Computed values

InGaZnO$_{4}$ (amorphous, low density, 5.24 g/cm³), In atom (bonded to 6 O; 3.98 Å from the defect) at interstitial H (charge -1; as a hydroxyl; nearest metals Zn at 2.4 Å, Ga at 2.6 Å, In at 2.6 Å, In at 2.7 Å and Ga at 2.9 Å); r2SCAN (remark: such values missed their lab check, which had only other elements; a learned potential made the glass; metals trap two of the electrons, and in HSE06 such forms are almost never as stable as charge +1); C_Q(¹¹⁵In): -274 MHz; η$_{Q}$: 0.25
amorphous In-Ga-Zn oxide (In:Ga:Zn = 5:1:6), In atom (bonded to 5 O; 3.09 Å from the defect) at interstitial H (charge -1; as a hydroxyl; nearest metals Zn at 2.3 Å, In at 2.6 Å, In at 2.8 Å, Zn at 2.9 Å and In at 2.9 Å); HSE06 on r2SCAN geometries (remark: such values missed their lab check, which had only other elements; a learned potential made the glass; it may ionize in a larger cell; metals trap two of the electrons, and in HSE06 such forms are almost never as stable as charge +1; the sign means little, as η is near 1); C_Q(¹¹⁵In): 266 MHz
amorphous In-Ga-Zn oxide (In:Ga:Zn = 4:2:3), In atom (bonded to 5 O at 2.09 to 2.18 Å), defect-free, quenched sample 1; HSE06 on r2SCAN geometries (remark: such values missed their lab check, which had only other elements; a learned potential made the glass); C_Q(¹¹⁵In): 213 MHz
non-crystalline In–Ga–Zn oxide with [In]:[Ga]:[Zn] = 2:1:2, In atom (bonded to 6 O at 2.16 to 2.29 Å), defect-free, quenched sample 3; r2SCAN with semicore states (remark: such values missed their lab check, which had only other elements; a learned potential made the glass); C_Q(¹¹⁵In): 150 MHz
non-crystalline In–Ga–Zn oxide with [In]:[Ga]:[Zn] = 3:1:2, In atom (bonded to 6 O at 2.18 to 2.30 Å), defect-free, quenched sample 2; HSE06 on r2SCAN geometries (remark: such values missed their lab check, which had only other elements; a learned potential made the glass); C_Q(¹¹⁵In): -71 MHz
amorphous In-Ga-Zn oxide (In:Ga:Zn = 3:1:1), In atom (bonded to 6 O and 1 H; to 7 O without the defect; 2.17 Å from the defect) at interstitial H (charge -1; as H on metal; nearest metals In at 1.8 Å, In at 2.2 Å, Ga at 2.6 Å, In at 2.8 Å and In at 3.4 Å); HSE06 on r2SCAN geometries (remark: such values missed their lab check, which had only other elements; a learned potential made the glass; usually not the lowest form at this charge; includes a lasting rearrangement of the glass); C_Q(¹¹⁵In): -336 MHz
non-crystalline In–Ga–Zn oxide with [In]:[Ga]:[Zn] = 10:1:1, In atom (bonded to 6 O; 3.54 Å from the defect) at an O vacancy (charge +2; the missing O was bonded to 4 In; nearest metals In at 2.3 Å, In at 2.4 Å, In at 2.4 Å, In at 2.8 Å and In at 3.4 Å); r2SCAN (remark: such values missed their lab check, which had only other elements; a learned potential made the glass; the sign means little, as η is near 1); C_Q(¹¹⁵In): -115 MHz; η$_{Q}$: 0.96
amorphous In-Ga oxide (In:Ga = 3:1), In atom (bonded to 6 O at 2.05 to 2.44 Å), defect-free, quenched sample 1; r2SCAN (remark: such values missed their lab check, which had only other elements; a learned potential made the glass); C_Q(¹¹⁵In): -292 MHz; η$_{Q}$: 0.41
non-crystalline In–Ga–Zn oxide with [In]:[Ga]:[Zn] = 2:1:1, In atom (bonded to 5 O; 3.25 Å from the defect) at interstitial H (charge +1; as a hydroxyl; nearest metals Zn at 2.3 Å, Ga at 2.4 Å, Zn at 2.9 Å, Zn at 3.0 Å and In at 3.0 Å); LAK on r2SCAN geometries (remark: such values missed their lab check, which had only other elements; a learned potential made the glass; the structure isn't a minimum in HSE06); C_Q(¹¹⁵In): -364 MHz
In-Zn-O in the amorphous phase (In:Zn at. ratio 2:1), In atom (bonded to 6 O; 3.69 Å from the defect) at an O vacancy holding one H (charge -1; as H on metal; the missing O was bonded to 3 In; nearest metals In at 1.5 Å, In at 2.1 Å, In at 2.4 Å, Zn at 2.4 Å and In at 3.6 Å); LAK on r2SCAN geometries (remark: such values missed their lab check, which had only other elements; a learned potential made the glass; it may ionize in a larger cell; metals trap two of the electrons, and in HSE06 such forms are almost never as stable as charge +1; includes a lasting rearrangement of the glass); C_Q(¹¹⁵In): 196 MHz
In-Zn-O in the amorphous phase (In:Zn at. ratio 1:1), In atom (bonded to 5 O at 2.09 to 2.22 Å), defect-free, quenched sample 1; LAK on r2SCAN geometries (remark: such values missed their lab check, which had only other elements; a learned potential made the glass; the sign means little, as η is near 1); C_Q(¹¹⁵In): -177 MHz
In-Zn-O in the amorphous phase (In:Zn at. ratio 1:3), In atom (bonded to 5 O; 2.78 Å from the defect) at interstitial H (charge +1; as a hydroxyl; nearest metals Zn at 2.2 Å, Zn at 2.3 Å, In at 2.7 Å, In at 2.8 Å and Zn at 2.9 Å); HSE06 on r2SCAN geometries (remark: such values missed their lab check, which had only other elements; a learned potential made the glass); C_Q(¹¹⁵In): -231 MHz
amorphous In-Ga-Zn oxide (In:Ga:Zn = 1:1:2), In atom (bonded to 6 O at 2.06 to 2.47 Å), defect-free, quenched sample 3; r2SCAN with semicore states (remark: such values missed their lab check, which had only other elements; a learned potential made the glass; the sign means little, as η is near 1); C_Q(¹¹⁵In): 229 MHz
amorphous In-Zn oxide (In:Zn = 1:5), In atom (bonded to 5 O; 2.66 Å from the defect) at an O vacancy holding two H (charge +2; as one H on metal and a hydroxyl; the missing O was bonded to 3 In; nearest metals In at 2.1 Å, In at 2.2 Å, In at 2.9 Å, Zn at 3.5 Å and In at 3.6 Å); LAK on r2SCAN geometries (remark: such values missed their lab check, which had only other elements; a learned potential made the glass); C_Q(¹¹⁵In): -277 MHz
amorphous In2O3, In atom (neighbours O at 2.02, 2.11, 2.16, 2.20 and 2.47 Å; nearest metal In at 3.12 Å; 2.2 Å from the defect) at an O vacancy (charge +2; the missing O was bonded to 4 In; nearest metals In at 2.2 Å, In at 2.5 Å, In at 2.9 Å, In at 3.0 Å and In at 3.6 Å); HSE06 on r2SCAN geometries (remark: such values missed their lab check, which had only other elements; a learned potential made the glass); C_Q(¹¹⁵In): -377 MHz; η$_{Q}$: 0.59
non-crystalline In–Ga–Zn oxide with [In]:[Ga]:[Zn] = 1:3:2, In atom (bonded to 5 O at 2.06 to 2.22 Å), defect-free, quenched sample 7; r2SCAN (remark: such values missed their lab check, which had only other elements; a learned potential made the glass); C_Q(¹¹⁵In): -95 MHz; η$_{Q}$: 0.60